Within r2SCAN+D3(BJ), Ga$_{Hf}$ in HfS$_3$ (hafnium trisulfide) (P2$_1$/m, #11) (1 in 8) is found to have a net magnetic moment of the simulation cell (spin only) of 1 μB and a maximum site-projected spin moment of 0.141 μB.